r2SCAN meta-GGA run on ZrSrSi2O7 (space group C2), biaxial ε∥ = +2%, (001) plane (remark: without LO-TO splitting) finished: highest zone-center phonon = 968 cm-1
HSE06 hybrid DFT run on K2TiRuC6 (space group Fm-3m) (remark: without LO-TO splitting) finished: highest zone-center phonon = 783 cm-1
r2SCAN+D4 run on CsO2Cl (space group Cmcm) (remark: without LO-TO splitting) finished: highest zone-center phonon = 832 cm-1
SOGGA run on CdRb2Cl2Br2 (space group I4/mmm) (remark: without LO-TO splitting) finished: highest zone-center phonon = 245 cm-1